Y2Ge2O7 (C2/m) by DFT (PBE) -> ΔH_f -2.6 eV/atom
allabogdanite (Fe2P) (Pnma) by r2SCAN meta-GGA -> ΔH_f -0.3 eV/atom; vs experiment: Fe2P (P-62m): formation enthalpy = -160.2 kJ/mol (298 K)